DFT results

With PET-OMat-S (machine-learned potential), we obtain for Rh4Co2In2BC (I4/mmm) a compression modulus of 191 GPa. Calculations on HgGaSbS (R3m) with DFT-PBEsol yield a ΔHf of -0.21 eV per atom.